According to LAK on r2SCAN geometries, an O atom (bonded to 2 In and 1 Zn; 3.50 Å from the defect) at interstitial H (charge -1; as a hydroxyl; nearest metals Zn at 2.7 Å, In at 2.8 Å, In at 2.8 Å, In at 2.8 Å and Zn at 2.9 Å) in amorphous InGaZnO_x (In/Ga/Zn molar ratio 5/1/3) (remark: such values missed their lab check; a learned potential made the glass; it may ionize in a larger cell; metals trap two of the electrons, and in HSE06 such forms are almost never as stable as charge +1; includes a lasting rearrangement of the glass) has a ¹⁷O NMR quadrupolar coupling parameter C_Q of 4.82 MHz.
According to LAK on r2SCAN geometries, an O atom (bonded to 1 In, 1 Ga and 1 Zn; 1.69 Å from the defect) at interstitial H (charge +1; as a hydroxyl; nearest metals Zn at 2.4 Å, Ga at 2.5 Å, Ga at 2.5 Å, In at 2.6 Å and In at 3.0 Å) in InGaZnO4 in a low-density amorphous state at 5.53 g/cm³ (remark: such values missed their lab check; a learned potential made the glass) has a ¹⁷O NMR quadrupolar coupling parameter C_Q of 5.47 MHz.
According to DFT-r2SCAN, an O atom (bonded to 2 Ga and 1 Zn; 3.09 Å from the defect) at an O vacancy holding one H (charge +1; as H on metal; the missing O was bonded to 2 Ga and 2 Zn; nearest metals Ga at 1.8 Å, Zn at 2.1 Å, Ga at 2.4 Å, Zn at 2.6 Å and Ga at 3.4 Å) in amorphous Ga-Zn oxide (Ga:Zn = 2:1) (remark: such values missed their lab check; a learned potential made the glass) has a ¹⁷O NMR quadrupolar coupling parameter C_Q of 5.35 MHz and an EFG asymmetry parameter η of 0.13.
According to LAK on r2SCAN geometries, an O atom (bonded to 1 In and 2 Ga; 3.44 Å from the defect) at interstitial H (charge -1; as H on metal; nearest metals In at 1.9 Å, In at 1.9 Å, Zn at 3.5 Å, Zn at 3.5 Å and In at 3.6 Å) in amorphous InGaZnO_x (In/Ga/Zn molar ratio 4/2/3) (remark: such values missed their lab check; a learned potential made the glass; usually not the lowest form at this charge; includes a lasting rearrangement of the glass) has a ¹⁷O NMR quadrupolar coupling parameter C_Q of 4.56 MHz.